Cu5AuGa2Al4O12 (P2/m) by HSEsol → energy of formation -2.0 eV/atom
CdNaP (Pnma), elements: metals by DFT-r2SCAN → energy of the cheapest swap of two unlike atoms 1.08 eV
LiCa7Fe8Te8O48 (P1) by r²SCAN+U, under hydrostatic pressure → bulk modulus under hydrostatic pressure 86 GPa
TiFe3Co8Si4 (Pm-3m) by DFT-r2SCAN → energy of formation -0.5 eV/atom
PbPt₃Sb₂(010) surface (Cmcm) by DFT-r2SCAN (remark: on (010), nearest to Pt and Sb) → energy of H2S's fragments side by side in r2SCAN -0.23 eV
AlScSe₃(20-1) surface (C2/m) by DFT-r2SCAN → ionization energy 6.5 eV
TaTe2Cl6 (P-1) by G0W0@r²SCAN (with r²SCAN's spin-orbit coupling added) → calculated least direct gap by G0W0 with spin-orbit coupling 1.86 eV, calculated excess of the least direct gap over the band gap by G0W0 with spin-orbit coupling 0.00 eV
ZnPt (F-43m) by r²SCAN+rVV10 → density 10.07 g/cm³, energy above competing phases 1061 meV/atom, cohesive energy 3.47 eV/atom, states at Fermi level 0.19 per eV per atom
VNa₃O₄ (P-1) by DFT-r2SCAN → energy of formation -2.4 eV/atom; vs expt.: VNa3O4 (phase not stated): formation enthalpy -1756 kJ/mol (hexagonal)
Ta₂La₂O₇Cl₂ (C2/m) by DFT-r2SCAN → shear modulus 44 GPa, Young's modulus 113 GPa
Al₃Y₅Ca (Pnma) by DFT-r2SCAN (remark: the magnetic order is undecided) → largest atomic moment 0.21 μB, magnetisation 0.00 T, size of the spin polarisation at Fermi level 0.00 %, lead of parallel spins over the best other order -3 meV per magnetic atom
AlCo₂B₂(061) surface (Cmmm) by DFT-r2SCAN → surface energy 1.8 J/m2
Al₂Nd₃SrO₇N (Amm2) by DFT-r2SCAN → volume 12 Å³/atom
Ca5Ag2Sb (I4/mcm) by r²SCAN+rVV10 → density 3.81 g/cm³, energy above competing phases 33 meV/atom, cohesive energy 3.05 eV/atom, states at Fermi level 0.49 per eV per atom
Al₂CuO₄(110) surface (P4₁22) by r²SCAN+U → ionization energy 6.1 eV
LiYO2 (P63/mmc) by DFT-HSE06 → net moment 0.0 μB/atom
IrSnO₄ (Cmmm) by DFT-r2SCAN → bulk modulus 237 GPa
SnCd₅Mg₁₈Te₂₄(30-1) surface (P2) by DFT-r2SCAN → surface energy 0.3 J/m2
Cs2BaZn4Ga4Sb8O32 (P-4) by DFT-PBEsol → net moment 0.0 μB/atom
TiScN₂(100) surface (Fd-3m) by RPBE → adsorption energy of H by RPBE 0.56 eV
Zn₈Au₂₄La₄Ba₁₁Cs (P6/mmm), face: (0 0 1) by DFT-r2SCAN → surface energy of the lowest termination of (001) 0.16 J/m², work function of the lowest termination of (001) 1.86 eV
KBa2PCl2 (P63mc) by G0W0@r²SCAN → calculated band gap by G0W0 2.75 eV
ReZnSiO₂N₂(211) surface (P-4m2) by DFT-r2SCAN (remark: may be polar) → surface energy 1.6 J/m2
Pt₅HfSb₂ (I4/mmm) by DFT-r2SCAN → shear modulus 32 GPa, Young's modulus 81 GPa